Calculated properties

SiH3(NiPr2) adsorbed on amorphous SiO2 with 4.1 OH per nm², coverage 0.69 per nm², intact / rev-vdW-DF2//r2SCAN+rVV10 (remark: the same calculation in r2SCAN+rVV10 missed its lab check; one small patch, and a learned potential made the glass; the surface is metastable, as it has a lower form; at best metastable, as a reacted form is lower in r2SCAN+rVV10) / adsorption energy, negative when adsorption is favourable -0.82 eV